- CrB-type ThCo: DFT (r2SCAN) formation energy -0.2 eV/atom
- Zr₅GeSb₂ in I4/mcm: DFT (r2SCAN) formation energy -0.8 eV/atom
- Ba3Pd2 in R-3c: DFT (r2SCAN) formation energy -0.5 eV/atom
- Mg2Ni7 in C2/m: DFT (r2SCAN) formation energy -0.1 eV/atom
- K₄Pu₃HfS₈ in R3̄m: r2SCAN+rVV10 formation energy -1.9 eV/atom
- Rb₂AgMnBr₅ in Cmc2₁: r2SCAN+U+rVV10 formation energy -1.4 eV/atom
- ordered Ba₀.₅Sr₀.₅In₂ in Imm2: DFT (r2SCAN) formation energy -0.6 eV/atom
- Y₁₆Mg₃Ir₄Al in R3m: DFT (r2SCAN) formation energy -0.5 eV/atom
- Pb₂BiFeO₆ in C2/m: r2SCAN+U formation energy -1.3 eV/atom
- Li₂LaPuF₈ in I4̄: DFT (r2SCAN) formation energy -3.9 eV/atom
- C₈H₂₀Cl₄N₂Pb in P2₁/c: r2SCAN+rVV10 formation energy -0.4 eV/atom
- WNiIr₂ in Pmmm: DFT (r2SCAN) formation energy -0.2 eV/atom
- RbCe2S4 in Pnma: r2SCAN+rVV10 formation energy -2.1 eV/atom
- Cs₃ScF₆ in P2₁/c: DFT (r2SCAN) formation energy -3.5 eV/atom
- CuMg₃Sn₂S₈ in Imm2: DFT (r2SCAN) formation energy -0.9 eV/atom
- TmYAg2Se4 in Cmm2: DFT (r2SCAN) formation energy -1.4 eV/atom
- Cd(C₄H₃N₂Cl)₂(SCN)₂ in P1̄: r2SCAN+rVV10 formation energy 0.0 eV/atom
- TlZnAlF₆ in Imma: DFT (r2SCAN) formation energy -3.0 eV/atom
- Y₂AgBiO₆ in R3: DFT (r2SCAN) formation energy -2.3 eV/atom
- LaIrIn2 in Cmcm: DFT (r2SCAN) formation energy -0.7 eV/atom
- CsK₂CrCl₈ in P2/m: r2SCAN+U+rVV10 formation energy -1.6 eV/atom
- C₂₆H₂₀CoN₁₀S₂ in C2/m: r2SCAN+rVV10 formation energy 0.0 eV/atom
- K₂AgCuCl₆ in C2/m: r2SCAN+rVV10 formation energy -1.4 eV/atom
- Na3Li(CO3)2 in C2/m: DFT (r2SCAN) formation energy -1.9 eV/atom